A surface Si atom (bonded to Si and 2 Ge, and to As of the adsorbate; 0.7 Å below the adsorbate-free surface's top heavy atom) beside intact adsorbed AsH3 on bare Si0.5Ge0.5(100), with buckled dimers (p(2×2)) (coverage 0.82 per nm²) was studied in r2SCAN ΔSCF on r2SCAN+rVV10 geometries (remark: its lab check passed, but had no case like this; one random arrangement of the alloy; at best metastable, as a reacted form is lower), where its Si 2p3/2 BE (vs. E_vac of the adsorbate-free surface, one-point calibration to experiment) equals 104.70 eV, its Si 2p3/2 chemical shift referenced to the substrate's own Si 2p3/2 line equals 0.49 eV, its initial-state contribution to the Si 2p3/2 core-level shift relative to the substrate peak equals 0.38 eV and its final-state contribution to the Si 2p3/2 core-level shift relative to the substrate peak equals 0.11 eV.
An Al atom (bonded to O and 2 C, and to N of the surface) of intact adsorbed AlMe2(OiPr) on clean GaN(101̄0) surface (surface coverage 1.01 nm⁻²) was studied in r2SCAN ΔSCF on r2SCAN+rVV10 geometries (remark: not checked against measurements; at best metastable, as a reacted form is lower), where its Al 2p3/2 core-level binding energy shift ΔEB referenced to Al bonded to O and 2 C in the free Al(CH3)2(OiPr) molecule equals -1.92 eV, its initial-state part of the Al 2p3/2 shift (relative to Al bonded to O and 2 C in gaseous AlMe2(OiPr)) equals -0.38 eV and its final-state (screening) contribution to the Al 2p3/2 core-level binding-energy shift relative to Al bonded to O and 2 C in gaseous AlMe2(OiPr) equals -1.54 eV.
N-on-O substitution close to the Al₂O₃/GaN(0001) heterointerface (Ga-face (0001) GaN against a-Al₂O₃, interface 1, 1.1 Å into the amorphous side, local environment 2 Al + 1 Ga) was studied in DFT (r2SCAN) (remark: one site in one model; includes a wider rearrangement of the stack; its depth differs with its charge; the same calculation in HSE06 missed its lab check), where its defect effective U parameter centered on charge state +1 equals -1.58 eV and its defect effective U parameter centered on charge state 0 equals 2.37 eV.
Within r2SCAN+rVV10, the etch step CF4(g) → CF2 (on 1 W) + 2 F (each on 1 W) (CF4 breaking its C-F bond) on clean W(110) (surface area of 1.13 nm² per cell) (remark: not checked against measurements) is found to have an intrinsic barrier from the adsorbed state of 1.23 eV, an apparent activation barrier relative to the separated reactants of 1.01 eV, an Ea,rev of 3.73 eV and an overall barrier (largest rise from any state to a later one) of 1.23 eV.
Within DFT (r2SCAN), a Ga atom (bonded to 4 O; 3.87 Å from the defect) at interstitial H (charge -1; as H on metal; nearest metals Ga at 1.6 Å, Zn at 2.1 Å, In at 2.8 Å, Zn at 3.0 Å and Zn at 3.2 Å) in amorphous In-Ga-Zn oxide (In:Ga:Zn = 1:2:1) (remark: such values missed their lab check; a learned potential made the glass; usually not the lowest form at this charge) is found to have a C_Q (e²qQ/h) of ⁷¹Ga of 20.2 MHz and an asymmetry parameter of the nuclear quadrupole interaction of 0.61.
A pair made of arsenic incorporated on the silicon sublattice and vanadium incorporated on the silicon sublattice in 4H-SiC (Si_h–Si_k site pair, M(q = +2) = 0 μ_B, M(q = +1) = 1 μ_B) was studied in hybrid DFT (HSE06) (remark: the pair isn't bound at some charges; such values missed their lab check), where its emission bandwidth at 0 K for electron capture by a center of charge +2 equals 0.40 eV.
Within hybrid DFT (HSE06), an O vacancy holding one H in amorphous In-Ge oxide (In:Ge = 5:1) (mean over 7 sites with 4 In around the site, Fermi level at the conduction band minimum, against ½O2 and ½H2) (remark: a learned potential made the glass; not checked against measurements; some of its traps are shallow in r2SCAN, and may ionise in a larger cell) is found to have a formation energy of the defect in the -1 charge state of 4.81 eV.
Within HSE06 on r2SCAN geometries, a Zn atom (bonded to 4 O; to 5 O without the defect; 3.40 Å from the defect) at an O vacancy (charge 0; the missing O was bonded to 3 In; nearest metals In at 2.0 Å, In at 2.3 Å, In at 2.6 Å, Zn at 3.2 Å and Zn at 3.3 Å) in amorphous In-Zn-O with In:Zn = 1:1 (remark: such values missed their lab check; a learned potential made the glass; it may ionize in a larger cell) is found to have a zinc-67 quadrupolar coupling C_Q of 42.3 MHz.
Co on Hf's site in HfZrO4 in Pc (polar orthorhombic phase, Hf and Zr in alternate (001) planes, charge +1, spin 1, about C1 symmetry, nucleus: O with 1 Co at 1.89 Å, 1 Zr at 2.48 Å and 1 Hf at 2.55 Å, 1.89 Å from the atom with the most spin) was studied in r2SCAN on HSE06 geometries (remark: a lower, rearranged state exists; the ground state is unsure), where its quadrupolar coupling constant χ of oxygen-17 equals -10.3 MHz and its net spin within the atom's Voronoi cell equals 0.801 electrons.
the reaction MoCp2Cl2* + AlH2* → MoCp2Cl* + AlH2Cl* on Mo(110) was studied in harmonic transition-state theory on optB88-vdW//rev-vdW-DF2 (remark: the same calculation in rev-vdW-DF2 missed its lab check on barriers; an adsorbate's ring lies on the surface, and has nearly left its metal; the path may rise further; the barrier may be far too high, as the path may not begin at the reactant's lowest pose; only an estimate, as no saddle converged), where its log10 of the reverse rate constant in s⁻¹ at 300 °C, per site at unit coverages equals -20.1.
Within DFT (r2SCAN), a (101) slab of orthorhombic ZrSi₂ (zirconium silicide) in Cmcm (C49 structure, axes c < a < b, 13.0 Å slab, relaxed in the 1×1 cell, a cut that shares one atomic plane's atoms between the two sides, with Si outermost on one side and Zr and Si on the other, on the side cut with Zr and Si outermost, for the outermost Si atom) (remark: may depend on the slab's thickness) is found to have a vertical shift from the bulk lattice site (positive towards the vacuum) of 0.18 angstrom, an in-plane shift Δr∥ from the bulk lattice site of 0.08 angstrom, a q_Bader of -0.74 e and a nearest-neighbor Si-Si distance of 2.303 angstrom.
Within HSE06-D3(BJ)//r2SCAN+rVV10, the etch step *Al + *OH + HCl(g) → *Al-Cl + H2O(g) (HCl turning OH into H2O; once the site has reacted with 1 HCl) on bare α-Al₂O₃(11̄02) slab (simulation cell of 1.22 nm²) (remark: not checked against measurements; a higher saddle may lie on the way; the saddle covers only a later part of the step; the saddle covers only part of the step) is found to have a backward activation energy Ea,b (adsorbed products as reference) of 0.52 eV.